Computed values

At the r2SCAN meta-GGA level, ZrTiSi (space group I4/mmm, No. 139) shows a density of 5.22 g/cm³, a cohesive energy of 5.84 eV/atom and a states at Fermi level of 0.505 per eV per atom.
At the r2SCAN+rVV10 level, SrLu2Ga2OS6 (space group P312, No. 149) shows a density of 4.61 g/cm³, an energy above competing phases of 189 meV/atom and a cohesive energy of 5.05 eV/atom.
At the r2SCAN meta-GGA level, CsSc2Zr2N5 (space group Cmmm, No. 65) shows a density of 5.23 g/cm³, an energy above competing phases of 170 meV/atom and a cohesive energy of 5.97 eV/atom.
According to r2SCAN meta-GGA, CsYH4 (space group P4/mbm, No. 127) has a density of 3.02 g/cm³, an energy above competing phases of 199 meV/atom and a cohesive energy of 2.72 eV/atom.
According to r2SCAN meta-GGA, RbZr10O4N8 (space group P21/m, No. 11) has a density of 6.18 g/cm³, an energy above competing phases of 28 meV/atom, a cohesive energy of 6.97 eV/atom and a states at Fermi level of 0.14 per eV per atom.
At the DFT (PBEsol) level, La2RuRhGe2 (space group P-4m2, No. 115) shows a density of 8.17 g/cm³ and a states at Fermi level of 0.52 per eV per atom.
At the r2SCAN meta-GGA level, InGeSiSb (space group Cc, No. 9) shows a density of 5.08 g/cm³, an energy above competing phases of 130 meV/atom and a cohesive energy of 3.36 eV/atom.
At the r2SCAN meta-GGA level, SrPdBN (space group P4/nmm, No. 129) shows a density of 6.13 g/cm³, an energy above competing phases of 16 meV/atom, a cohesive energy of 5.20 eV/atom and a states at Fermi level of 0.05 per eV per atom.
According to r2SCAN meta-GGA, IrPd2Sb3 (space group Pnma, No. 62) has a density of 10.51 g/cm³, an energy above competing phases of 61 meV/atom, a cohesive energy of 4.21 eV/atom and a states at Fermi level of 0.45 per eV per atom.
At the r2SCAN+rVV10 level, SnSbO4 (space group Cmmm, No. 65) shows a density of 6.62 g/cm³, an energy above competing phases of 159 meV/atom, a cohesive energy of 4.55 eV/atom and a states at Fermi level of 0.18 per eV per atom.
According to r2SCAN meta-GGA, CsNb30C17O6 (space group C2/m, No. 12) has a density of 7.01 g/cm³, a cohesive energy of 7.28 eV/atom and a states at Fermi level of 0.296 per eV per atom.
According to r2SCAN meta-GGA, CaNi4Sb2 (space group I4/mcm) has a density of 7.60 g/cm³, an energy above competing phases of 15 meV/atom, a cohesive energy of 4.06 eV/atom and a states at Fermi level of 0.57 per eV per atom.
According to r2SCAN meta-GGA, NaBa4O4 (space group I4/m, No. 87) has a density of 4.95 g/cm³, an energy above competing phases of 116 meV/atom and a cohesive energy of 4.62 eV/atom.
At the DFT (PBEsol) level, K3Pt3Si2Bi (space group P-62m) shows a density of 8.28 g/cm³ and a states at Fermi level of 0.44 per eV per atom.
At the r2SCAN+rVV10 level, LiSr2SiCl (space group P63/mmc, No. 194) shows a density of 3.05 g/cm³, an energy above competing phases of -17 meV/atom and a cohesive energy of 3.51 eV/atom.
At the r2SCAN meta-GGA level, La3Ta3N8 (space group P21/c) shows a density of 9.03 g/cm³ and a cohesive energy of 6.87 eV/atom.
At the r2SCAN meta-GGA level, NbVC2 (space group R-3m) shows a density of 6.89 g/cm³, an energy above competing phases of 86 meV/atom, a cohesive energy of 7.11 eV/atom and a states at Fermi level of 0.40 per eV per atom.
According to r2SCAN meta-GGA, Mo5N9 (space group P-6m2, No. 187) has a density of 7.54 g/cm³, a cohesive energy of 5.50 eV/atom and a states at Fermi level of 0.09 per eV per atom.
According to r2SCAN+D4, BiCd2Br2 (space group P21/c, No. 14) has a density of 5.90 g/cm³ and an energy above competing phases of 69 meV/atom.
At the r2SCAN+rVV10 level, NaLiHgSiS4 (space group I-4, No. 82) shows a density of 3.69 g/cm³, an energy above competing phases of 6 meV/atom and a cohesive energy of 3.54 eV/atom.
At the r2SCAN meta-GGA level, Li4BaAl6O12 (space group I-43m) shows a density of 2.79 g/cm³, an energy above competing phases of 213 meV/atom and a cohesive energy of 5.65 eV/atom.
At the r2SCAN+U level, LiMg7V15AsO32 (space group P1, No. 1) shows a density of 4.26 g/cm³ and an energy above competing phases of 27 meV/atom.
At the r2SCAN+D4 level, Pr7O8Te2 (space group P-4m2, No. 115) shows a density of 6.34 g/cm³, an energy above competing phases of 66 meV/atom and a states at Fermi level of 0.07 per eV per atom.
According to r2SCAN meta-GGA, Y2S3 (space group Pnma, No. 62) has a density of 4.20 g/cm³ and a cohesive energy of 5.81 eV/atom. Experimentally, Y2S3 (P21/m) has a cohesive energy of 5.91 eV per atom (heats of formation). Experimentally, Y2S3 (monoclinic, P21/m) has a density of 3.87 g/cm³ (theoretical density).
At the r2SCAN meta-GGA level, CaSn(PO4)2 (space group C2/m, No. 12) shows a density of 3.83 g/cm³, an energy above competing phases of 2 meV/atom and a cohesive energy of 5.45 eV/atom.
At the r2SCAN meta-GGA level, Sc2TiAl6 (space group I41/amd) shows a density of 3.21 g/cm³, an energy above competing phases of 43 meV/atom, a cohesive energy of 4.28 eV/atom and a states at Fermi level of 0.42 per eV per atom.
At the DFT (PBEsol) level, MgPt4Sn7 (space group I-42m, No. 121) shows a density of 10.36 g/cm³, an energy above competing phases of -1 meV/atom and a states at Fermi level of 0.32 per eV per atom.
At the r2SCAN meta-GGA level, Ag5Ga6O12 (space group Pmmn, No. 59) shows a density of 6.77 g/cm³, an energy above competing phases of 47 meV/atom, a cohesive energy of 4.26 eV/atom and a states at Fermi level of 0.31 per eV per atom.
According to r2SCAN meta-GGA, ScHf2CN2 (space group P4/nmm) has a density of 10.36 g/cm³, an energy above competing phases of 13 meV/atom, a cohesive energy of 7.47 eV/atom and a states at Fermi level of 0.18 per eV per atom.
According to r2SCAN+U, FeAl8Mo7O24 (space group Pm) has a density of 4.64 g/cm³ and an energy above competing phases of 94 meV/atom.
At the r2SCAN meta-GGA level, TcSn16Ge8Si7 (space group P-4, No. 81) shows a density of 5.10 g/cm³ and a cohesive energy of 3.64 eV/atom.
At the r2SCAN+U level, CuReO4 (space group Fd-3m, No. 227) shows a density of 6.36 g/cm³ and an energy above competing phases of 39 meV/atom. Experiment gives CuReO4 (phase not stated) a density of 5.7 g/cm³.